{"formula": "LaRu2GeP", "sg": "I4mm", "xc": "r2SCAN+D3(BJ)-ATM", "ΔEf [eV per atom]": -0.99}
{"formula": "MgCd2HgTe4", "sg": "Pm", "xc": "PET-OMat-S (machine-learned potential)", "ΔEf [eV per atom]": -0.49}
{"formula": "AuAgBi4", "sg": "P4/mmm", "xc": "PET-OMAD-S (machine-learned potential)", "ΔEf [eV per atom]": 0.03}
{"formula": "AuGaSSe", "sg": "I212121", "xc": "PBEsol", "ΔEf [eV per atom]": -0.33}
{"formula": "Sr4TeS3", "sg": "Pm-3m", "xc": "PET-OMat-S+D3(BJ) (machine-learned potential)", "ΔEf [eV per atom]": -2.09}
{"formula": "CrPt2Pd", "sg": "P4/mmm", "xc": "PBEsol", "ΔEf [eV per atom]": -0.18}
{"formula": "PbInFeF6", "sg": "P3m1", "xc": "r2SCAN", "ΔEf [eV per atom]": -2.39}
{"formula": "Ba2AlNbO6", "sg": "Fm-3m", "xc": "PBEsol", "ΔEf [eV per atom]": -3.11}
{"formula": "Mg2WAu3", "sg": "P4/mmm", "xc": "WC", "remark": "doubtful: it includes the strain energy of another functional's geometry", "ΔEf [eV per atom]": -0.18}
{"formula": "PbHgS2", "sg": "C2/m", "xc": "LDA", "remark": "doubtful: it includes the strain energy of another functional's geometry", "ΔEf [eV per atom]": -0.38}
{"formula": "In2Al2PAs3", "sg": "P3m1", "xc": "SCAN", "remark": "doubtful: it includes the strain energy of another functional's geometry", "ΔEf [eV per atom]": -0.44}
{"formula": "Cs4KH5", "sg": "R-3m", "xc": "PBEsol", "ΔEf [eV per atom]": -0.20}